Formula, Case, Functional, Remark, Result
SiCl4 adsorbed on Ni-terminated δ-Ni2Si(100) (axes b < a < c) precovered with 5.7 CO per nm², 1.05 nm² cell, rev-vdW-DF2, this method missed its lab check on clean surfaces, adsorbate binding energy (negative = attractive) -0.50 eV
H2/Al-terminated RuAl(100) with an I precoverage of 5.6 nm⁻², supercell area of 1.07 nm², RPBE//rev-vdW-DF2, "the same calculation in rev-vdW-DF2 missed its lab check on clean surfaces; a stray imaginary mode, so a lower structure may lie near", adsorbate binding energy (negative = attractive) 0.03 eV; change in E_ads with respect to the pristine surface (positive = less strongly bound) 0.02 eV
"SiH3(NiPr2) adsorbed on GaN(0001), with NH2 on three in four of the top Ga atoms and NH3 on the rest", "coverage 0.95 per nm², intact", RPBE-D3//r²SCAN+rVV10, not checked against measurements; the slab has an unscreened polarization field, "electronic adsorption energy ΔE_ads, exothermic negative -0.53 eV"
HI on the Ru(0001) surface at a trimethylenemethane precoverage of 2.9 nm⁻², "1.02 nm² cell, tmm: trimethylenemethane", rev-vdW-DF2, this method missed its lab check on clean surfaces, adsorbate binding energy (negative = attractive) -0.20 eV
Mo((CH3)3CN)2(N(CH3)2)2 adsorbed on Mo(321) precovered with 7.8 H per nm², 1.67 nm² cell, RPBE//rev-vdW-DF2, the same calculation in rev-vdW-DF2 missed its lab check on clean surfaces, adsorbate binding energy (negative = attractive) 0.20 eV
Ti(CH3CH(CH3)O)4 adsorbed on Si/Ti-terminated Ti5Si3(0001), -, RPBE//rev-vdW-DF2, the same calculation in rev-vdW-DF2 missed its lab check, "adsorbate binding energy (negative = attractive) -0.95 eV; E_form using solid Ti and CH4, H2O and H2 gases as references 5.81 eV"
CF4 on the (100) surface of iridium, -, optB88-vdW//rev-vdW-DF2, the same calculation in rev-vdW-DF2 missed its lab check, "adsorbate binding energy (negative = attractive) -0.22 eV; energy of formation from HF(g), CH4(g) and H2(g) 2.23 eV"
"CO2 adsorbed on germanium (100)-(2×1) with one OH and one H on every dimer, the OH groups lined up on the same side of the row", molecularly adsorbed at 0.78 per nm², rev-vdW-DF2//r²SCAN+rVV10, not checked against measurements, "electronic adsorption energy ΔE_ads, exothermic negative -0.27 eV"
"SiMe4 adsorbed on hydroxylated β-Ga2O3(010), with 5.8 terminal OH and 5.8 bridging OH per nm²", molecularly adsorbed at 0.73 per nm², RPBE-D3//r²SCAN+rVV10, not checked against measurements, "electronic adsorption energy ΔE_ads, exothermic negative -0.50 eV"
Al(C2H5)3 on Al/Ir-terminated IrAl(110) with 3.9 preadsorbed C2H5 per nm², supercell area of 1.02 nm², r²SCAN+rVV10//rev-vdW-DF2, the same calculation in rev-vdW-DF2 missed its lab check on clean surfaces; an adsorbed state may be short-lived; it may split as it lands, adsorbate binding energy (negative = attractive) -1.31 eV
"acetic acid adsorbed on Si(111), with one F on each top Si atom", molecularly adsorbed at 0.87 per nm², rev-vdW-DF2//r²SCAN+rVV10, not checked against measurements; an idealized termination, "electronic adsorption energy ΔE_ads, exothermic negative -0.51 eV"
NiCl2 on Ni/Si-terminated NiSi(111) with 3.5 preadsorbed N(CH3)2 per nm², supercell area of 1.16 nm², RPBE//rev-vdW-DF2, "the same calculation in rev-vdW-DF2 missed its lab check on clean surfaces; the layer rearranges into a higher form than its reference, and a lower one may exist; it may split as it lands", adsorbate binding energy (negative = attractive) -1.44 eV; change in E_ads with respect to the pristine surface (positive = less strongly bound) 1.50 eV
O3 on hydroxylated MgO(111) (13.1 μ-OH per nm²), molecularly adsorbed at 1.09 per nm², rev-vdW-DF2//r²SCAN+rVV10, "not checked against measurements; the gap nearly closes, so it's sensitive to the cell and method", "electronic adsorption energy ΔE_ads, exothermic negative -0.78 eV"
Ni(Me-amd)2 adsorbed on Al/Ni-terminated NiAl(110) precovered with 4.9 CN per nm², "1.64 nm² cell, Me-amd: N,N'-dimethylacetamidinate", optB88-vdW//rev-vdW-DF2, the same calculation in rev-vdW-DF2 missed its lab check on clean surfaces, adsorbate binding energy (negative = attractive) -3.72 eV; change in E_ads with respect to the pristine surface (positive = less strongly bound) -0.21 eV
AlEt3 adsorbed on bare GaAs(110), "coverage 0.74 per nm², intact", HSE06-D3//r²SCAN+rVV10, "the same calculation in r2SCAN+rVV10 missed its lab check; partly dissociated, with a bond stretched by over 18%; counts from the monomer, though the vapour can be largely dimers", "electronic adsorption energy ΔE_ads, exothermic negative -1.82 eV"
atomic Cl adsorbed on Al-terminated Al3Ti(110) precovered with 11.4 Cl per nm², supercell area of 1.4 nm², optB88-vdW//rev-vdW-DF2, the same calculation in rev-vdW-DF2 missed its lab check on clean surfaces; the surface itself rearranges; the layer rearranges into a lower form than its reference; an adsorbed state may be short-lived; may include a further rebuilding of the surface, adsorbate binding energy (negative = attractive) -2.98 eV; change in E_ads with respect to the pristine surface (positive = less strongly bound) 0.71 eV
"SiH3N(CH3)2 adsorbate on RuSi(110) in the CsCl structure, terminated by both Ru and Si, carrying 7.2 preadsorbed Cl per nm²", supercell area of 0.97 nm², RPBE//rev-vdW-DF2, "the same calculation in rev-vdW-DF2 missed its lab check on clean surfaces; the surface itself rearranges; the layer rearranges into a higher form than its reference, and a lower one may exist", adsorbate binding energy (negative = attractive) 0.27 eV
atomic F adsorbed on Al/Cu-terminated θ-CuAl2(101), -, rev-vdW-DF2, this method missed its lab check, "adsorbate binding energy (negative = attractive) -5.44 eV; formation energy (reference species: HF(g), H2(g)) -1.55 eV"
β-phase Si3N4(10-10) with 4.5 NH2 and 4.5 NH per square nanometre and O2 adsorbed on it, molecularly adsorbed at 0.76 per nm², r²SCAN+rVV10, "not checked against measurements; at best metastable, as a reacted form is lower in r2SCAN+rVV10", "electronic adsorption energy ΔE_ads, exothermic negative -0.17 eV"
SiH3CH3* on Si-terminated NbSi2(10-12) precovered by CH3* at 7.8 nm⁻², supercell area of 1.53 nm², rev-vdW-DF2, this method missed its lab check on clean surfaces; the surface itself rearranges; may include a further rebuilding of the surface, adsorbate binding energy (negative = attractive) -0.25 eV
MoF6/a-HfO2 (6.7 F nm⁻²), molecularly adsorbed at 0.84 per nm², RPA@PBEsol//r²SCAN+rVV10, "not checked against measurements; one small patch, and a learned potential made the glass; the surface is metastable, as it has a lower form; a bond of the surface opens", "electronic adsorption energy ΔE_ads, exothermic negative -1.53 eV"
MoO2Cl2 on unpassivated InAs(110), molecularly adsorbed at 0.64 per nm², HSE06-D3//r²SCAN+rVV10, the same calculation in r2SCAN+rVV10 missed its lab check, "electronic adsorption energy ΔE_ads, exothermic negative -1.62 eV"
Al(C2H5)3 on Al/Cu-terminated η2-CuAl(001) (axis setting b < c < a), -, r²SCAN+rVV10//rev-vdW-DF2, "the same calculation in rev-vdW-DF2 missed its lab check; some starts fell apart, so it may be short-lived", "adsorbate binding energy (negative = attractive) -1.74 eV; energy of formation from Al(s), CH4(g) and H2(g) 3.14 eV"
MoO2Br2 adsorbed on Si-terminated Mo3Si(110) precovered with 16.3 O per nm², 1.35 nm² cell, rev-vdW-DF2, this method missed its lab check on clean surfaces; the surface itself rearranges; the layer rearranges into a lower form than its reference; it may split as it lands; the layer has a lower arrangement that the search missed; the search may have missed a lower arrangement of the layer; may include a further rebuilding of the surface, adsorbate binding energy (negative = attractive) -2.62 eV